Computed values

Task: estimate the r2SCAN+rVV10 result for cesium rubidium barium bromide (Cs<sub>3</sub>Rb<sub>2</sub>BaBr<sub>6</sub>) [C2/m, No. 12].
Answer: resistivity times mean free path along worst axis 109 ×10⁻¹⁶ Ω m²

Task: estimate the r²SCAN result for Ca7Sn3N2 [Cmmm].
Answer: resistivity times mean free path along worst axis 684 ×10⁻¹⁶ Ω m²

Task: estimate the r²SCAN result for the Cr-Rh-Ir compound Cr<sub>2</sub>Rh<sub>3</sub>Ir<sub>3</sub> [Pm, No. 6].
Answer: resistivity times mean free path along worst axis 14.5 ×10⁻¹⁶ Ω m²

Task: estimate the r²SCAN result for zirconium vanadium nitride (Zr<sub>2</sub>VN<sub>2</sub>) [C2/m, No. 12].
Answer: resistivity times mean free path along worst axis 33.8 ×10⁻¹⁶ Ω m²

Task: estimate the r2SCAN+rVV10 result for Y8SbP3Te4 [R-3m].
Answer: resistivity times mean free path along worst axis 49.2 ×10⁻¹⁶ Ω m²

Q: What does r²SCAN give for platinum gallium germanide (Pt<sub>12</sub>Ga<sub>3</sub>Ge) [P4/mmm, No. 123]?
A: The resistivity times mean free path along worst axis is 21.9 ×10⁻¹⁶ Ω m².

Q: What does r²SCAN give for Hf<sub>4</sub>AlC<sub>2</sub>Sb [P-6m2, No. 187]?
A: The resistivity times mean free path along worst axis is 75.5 ×10⁻¹⁶ Ω m².

Task: estimate the r²SCAN result for lanthanum iridium platinum arsenide (La<sub>2</sub>Ir<sub>3</sub>PtAs<sub>4</sub>) [P-4m2, No. 115].
Answer: resistivity times mean free path along worst axis 29.9 ×10⁻¹⁶ Ω m²